{"formula": "Cr adatom on W(110)", "xc": "r²SCAN+rVV10", "remark": "functionals disagree on its spin", "distance to the closest W atom at the energetically most favorable site [Å]": 2.60, "h_ad at the global-minimum site (zero at the clean surface's outermost atom) [Å]": 2.03, "net Bader charge at the lowest-energy adsorption site [e]": 0.34, "adatom local spin magnetic moment, magnitude, by Hirshfeld analysis at the energetically most favourable site [μ_B]": 3.87}